Calculated properties

| compound | system | theory | Hirshfeld charge of the tantalum atom [e] | minimum Hirshfeld charge on a single Cl atom [e] | highest q$_{Hirshfeld}$ among the Cl atoms [e] | Hirshfeld charge on the diisopropylamido ligand [e] | Hirshfeld ρ$_{s}$(Ta) | min. Hirshfeld spin on one Cl atom |
|---|---|---|---|---|---|---|---|---|
| gaseous TaCl4(NiPr2)⁻ | doublet, anion of: tetrachloro(diisopropylamido)tantalum | ωB97X-D3(BJ) | 0.46 | -0.35 | -0.27 | -0.18 | 0.78 | 0.04 |